Calculated properties

Compound	Symmetry	System	Theory	Remark	Result
LaNiSiN	P4/nmm	(100) surface, 3.8 Å film	HSE06	doubtful: it includes the strain energy of another functional's geometry	surface energy σ 1.33 J m⁻²
MgGaAs(100) surface	C2	3.7 Å film	r2SCAN	-	EA 4.30 eV
Rb3SF	Pm-3m	-	PET-MAD-S 1.6+D3(BJ) (machine-learned potential)	-	Hill-averaged shear modulus G_H 12.52 GPa; E_VRH 32.31 GPa; elastic constant C11 59.79 GPa; elastic constant C12 8.69 GPa; elastic constant C44 7.42 GPa; Poisson's ratio (Voigt–Reuss–Hill average) 0.291
MoRh2Al(110) surface	P4/mmm	7.9 Å film	r²SCAN+D3(BJ)+SOC	-	surface energy σ 3.06 J m⁻²